Computed values

Calculations on the (103) Ag2HgSiSe4 surface in I-42m (Se-terminated, with Si beneath, from the bulk band edges) with HSE06 yield an ionization energy of 5.97 eV.
Calculations on N(O) in Te2O3F2 in P-1 (2i site at (0.39, 0.15, 0.07)) with r²SCAN+rVV10 with HSE06 band edges (remark: further charges may be stable) yield a unpaired electrons (charge +1) of 0.00, a unpaired electrons (charge 0) of 1 and a unpaired electrons (charge -1) of 0.00.
Calculations on the (01-12) ScFe6Ge4 surface in R-3m (Ge-terminated, with 2 Fe beneath) with r²SCAN yield an outer atoms move out from slab middle (Ge) of 0.00 Å.
Calculations on Sm on Cd's site in CdZnSe2 in Cm (site 2a at 0.24 0 0.73) with HSE06 (remark: 4f levels left out) yield a transition level above valence band (+1/0) of 1.83 eV and a transition level below conduction band (+1/0) of 0.02 eV.